First-principles data

## LaYCu2S4 [P-3m1], +0.75% biaxial strain in the (11-20) plane
r²SCAN results
orientationally averaged electronic relative permittivity ε_r,∞: 5.093
static refractive index n(0) averaged over directions: 2.257

## ZnHgMg2TeSe3 [Pmm2, No. 25]
r²SCAN results
orientationally averaged electronic relative permittivity ε_r,∞: 6.263
static refractive index n(0) averaged over directions: 2.503

## HgPb2ZnS4 [P-42m, No. 111]
PBEsol results
remark: doubtful
orientationally averaged electronic relative permittivity ε_r,∞: 8.218
static refractive index n(0) averaged over directions: 2.867

## Cd2Si2P3Sb [C2, No. 5]
r²SCAN results
remark: doubtful
orientationally averaged electronic relative permittivity ε_r,∞: 10.95
static refractive index n(0) averaged over directions: 3.310

## Y2CaO4 [Cmcm, No. 63]
PBEsol results
orientationally averaged electronic relative permittivity ε_r,∞: 4.215
static refractive index n(0) averaged over directions: 2.053

## CsBaAs [P4/nmm]
HLE16 results
orientationally averaged electronic relative permittivity ε_r,∞: 4.832
static refractive index n(0) averaged over directions: 2.198

## 2H β-CuCNS, (10-10) biaxial strain, ε = +0.5%
r2SCAN+D3(BJ)-ATM results
orientationally averaged electronic relative permittivity ε_r,∞: 4.577
static refractive index n(0) averaged over directions: 2.139

## tin disulfide [Fd-3m, No. 227]
PBEsol results
remark: doubtful
orientationally averaged electronic relative permittivity ε_r,∞: 7.315
static refractive index n(0) averaged over directions: 2.705
experiment: SnS2 (CdI2 type, P-3m1): refractive index = 2.72 (single crystal, at 2100 nm, in the basal plane, 300 K, reflectivity); SnS2 (P-3m1): electronic permittivity = 7.6 (in the basal plane, infrared reflectivity)

## CuAg2C3N3Se2S [Cm]
r²SCAN results
orientationally averaged electronic relative permittivity ε_r,∞: 3.815
static refractive index n(0) averaged over directions: 1.953

## Ag2B2S3Se [C2]
PBEsol results
orientationally averaged electronic relative permittivity ε_r,∞: 8.568
static refractive index n(0) averaged over directions: 2.927

## MgIn2HfO6 [R3]
LDA results
orientationally averaged electronic relative permittivity ε_r,∞: 4.399
static refractive index n(0) averaged over directions: 2.097
double refraction (n_e − n_o): -0.064

## NbTaPbO6 [Cm, No. 8]
PBEsol results
orientationally averaged electronic relative permittivity ε_r,∞: 5.038
static refractive index n(0) averaged over directions: 2.244

## Al2CuLiO4 [R-3m, No. 166], 1/1 SL
SOGGA results
orientationally averaged electronic relative permittivity ε_r,∞: 4.357
static refractive index n(0) averaged over directions: 2.087

## TiGeSi2O8 [Immm, No. 71]
PBEsol results
orientationally averaged electronic relative permittivity ε_r,∞: 4.814
static refractive index n(0) averaged over directions: 2.194

## Ca4Cs4SbPAs2 [I4mm, No. 107]
r²SCAN results
orientationally averaged electronic relative permittivity ε_r,∞: 5.415
static refractive index n(0) averaged over directions: 2.327
double refraction (n_e − n_o): -0.084

## Cd2MgPbTeSSe2 [P1, No. 1]
r²SCAN results
orientationally averaged electronic relative permittivity ε_r,∞: 6.575
static refractive index n(0) averaged over directions: 2.564